Simulation summary

Q: What does LDA give for a neutral vacancy on the Zr sublattice (VZr) (next to 12 Cr and 4 Zr) in intermetallic Zr3Cr8Al (P3m1, trigonal) (36 atoms per supercell, pure elements as reference) (remark: doubtful: it includes the strain energy of another functional's geometry)?
A: The defect formation energy is 4.88 eV.

Task: estimate the HSE12s result for a sheet of RhClI2.
Answer: calculated largest spacing between adjacent energy levels near the Fermi level 2.597 eV and calculated highest occupied to lowest unoccupied eigenvalue gap 2.597 eV

Q: What does LDA give for Hf substituting for Mg in MgCu2SiS4 (Pmn21) (1 in 4) (remark: doubtful: it includes the strain energy of another functional's geometry)?
A: The substitutional energy is 2.12 eV.

Q: What does r²SCAN give for Ga5Ge (Cmmm)?
A: The heat of formation is 0.20 eV per atom.

Task: estimate the r2SCAN+rVV10 result for scandium titanium silicide (ScTiSi) (P4/nmm, tetragonal) (remark: doubtful: it includes the strain energy of another functional's geometry).
Answer: heat of formation -0.75 eV per atom

Q: What does LDA give for Mg-site Sb (SbMg) in chalcopyrite magnesium silicon arsenide (sublattice concentration 1/16) (remark: doubtful: it includes the strain energy of another functional's geometry)?
A: The substitutional energy is 2.92 eV.

Task: estimate the GGA-PBEsol result for intermetallic Pt2NiCu3 (C2/m, monoclinic) (remark: without LO-TO splitting).
Answer: top zone-centre optical mode 261 1/cm

Task: estimate the r²SCAN result for Li5Y3 (Amm2) (remark: doubtful).
Answer: DOS within ~0.4 eV of E_F 0.999 states/eV per atom, arithmetic mean of the Voigt and Reuss shear moduli 12.72 GPa, Young's modulus (Voigt–Reuss–Hill average) 32.45 GPa, largest normal-mode wavenumber at the simulation cell's Brillouin-zone center 344.1 1/cm, Poisson's ratio (Voigt–Reuss–Hill average) 0.275 and longitudinal sound speed in the polycrystalline material 4.089 km s⁻¹

Q: What does PET-MAD-S 1.6 (machine-learned potential) give for a (110) slab of calcium lead hydride (Ca3PbH2) (Cmcm, orthorhombic) (d_slab = 6.9 Å)?
A: The surface formation energy is 0.82 J m-2.

Task: estimate the r²SCAN result for a (010) slab of Si5CGe4 (Cm, monoclinic) (d_slab = 5.6 Å).
Answer: DOS within ~0.2 eV of E_F 0.204 states/eV per atom

Task: estimate the HSE06+D3(BJ) result for nickel vanadium selenide (NiV2Se6) (C2/m, monoclinic).
Answer: DOS within ~0.4 eV of E_F 0.174 states/eV per atom

Task: estimate the MS-B86bl result for the (11-20) surface of In3AlSb4 (P3m1) (9.1 Å film) (remark: doubtful: it includes the strain energy of another functional's geometry).
Answer: surface formation energy 0.31 J m-2

Task: estimate the LDA result for a (110) slab of triclinic copper tungstate (P-1, triclinic) (d_slab = 6.9 Å) (remark: not the ground state).
Answer: DOS within ~0.2 eV of E_F 0.574 states/eV per atom and maximum local spin moment 0.003 μ_B

Q: What does r²SCAN give for a neutral Ta vacancy (site 2 of 2) in Ta5Nb3C8 (P4/mmm) (32-atom cell, from the pure elements) (remark: doubtful)?
A: The defect formation energy is 4.13 eV.

Q: What does vdW-DF-cx+U give for a (100) slab of gadolinium iron boride (GdFe2B2) (I4/mmm, tetragonal) (d_slab = 7.2 Å)?
A: The calculated E_gap is 0.00 eV.

Q: What does LDA give for F-site Se (SeF) (2-fold site) in a sheet of PtOF2 (sublattice concentration 1/16)?
A: The total spin moment per cell is 0.945 μ_B and the maximum local spin moment is 0.527 μ_B.